DFT results

PBE gives the (110) surface plane of B2 PdAl (Pm-3m, #221) (8.7 Å film) an average nearest-neighbour interatomic distance of 2.605 Å, a slab thickness between the outermost nuclei of 6.575 Å and a shortest interatomic distance d_min of 2.551 Å.
PBEsol gives the (10-10) surface plane of delta′-niobium mononitride (5.0 Å film) an electron work function of 4.33 eV. Experiment gives NbN (phase not stated) a work function of 3.92 eV.
PBE+D3(BJ) predicts that a free-standing 2D crystal of TiSSe (P3m1, #156) (2 layers) has an average nearest-neighbour interatomic distance of 2.452 Å, a thickness t measured between outermost atomic centres of 8.783 Å and an avg. interlayer spacing of 5.786 Å.
HSE06 gives the (11-20) surface plane of SrAlSnH (P3m1, #156) (6.7 Å film) a conduction band minimum below the vacuum level of 3.69 eV.
PBE gives Sb at the Te position in a sheet of Hf3S5Te (1 in 4) a lattice constant a of 6.373 Å, a thickness t measured between outermost atomic centres of 3.442 Å, a mean distance between the dopant and its 3 nearest neighbours of 2.962 Å and a change in the in-plane area per atom of -0.878 %.
PET-MAD-S 1.6+D3(BJ) (machine-learned potential) predicts that Al5InP4As2 (Cm, #8) has a vL (polycrystal) of 6.296 km/s, a polycrystalline transverse sound velocity of 3.546 km/s and a θD from elastic constants of 420.2 K.
PET-OMat-S+D3(BJ) (machine-learned potential) gives a sheet of Pt4SeS7 (P3m1) (2 layers) a cleavage energy Ecl of 0.64 J m-2.
r²SCAN gives the neutral Si vacancy (site 1 of 4) in Ca3LaSi8 (P-4m2, #115) (24-atom cell) an average outward breathing displacement of the defect's nearest neighbours of -0.071 Å and a largest displacement of a host atom of 0.110 Å.